Calculated properties

Compound; System; Method; Remark; Summed spin population Σρ(As) [electrons]; Summed spin population Σρ(Ga) [electrons]; Summed spin population Σρ(H) [electrons]; Summed spin population Σρ(Si) [electrons]
GaAs; Si_Ga–H_i center, charge +1, spin 1/2, about C3v symmetry; PBEsol on HSE06 geometries; this charge is never the stable one; 0.61; 0.14; 0.13; 0.12